First-principles data

Q: What does r2SCAN+rVV10 give for CsFeSnS4 (space group Cm)?
A: The largest atomic moment is 3.45 μB, the magnetisation is 0.00 T and the lead of parallel spins over the best other order is -312 meV per magnetic atom.

Task: estimate the DFT (PBEsol) result for hexagonal uranium niobium antimonide (U3NbSb5) (space group P63/mcm, hexagonal).
Answer: largest atomic moment 2.01 μB, magnetisation 0.37 T, size of the spin polarisation at Fermi level 69 % and lead of parallel spins over the best other order 13 meV per magnetic atom

Q: What does r2SCAN meta-GGA give for RbW2O6 (space group Fd-3m)?
A: The largest atomic moment is 0.23 μB, the magnetisation is 0.09 T and the size of the spin polarisation at Fermi level is 100 %.

Q: What does r2SCAN meta-GGA give for tetragonal Na2 O5 Si1 V1 (space group P4/nmm, tetragonal) (remark: the magnetic order is undecided)?
A: The largest atomic moment is 0.71 μB, the magnetisation is 0.00 T and the lead of parallel spins over the best other order is 0.0 meV per magnetic atom.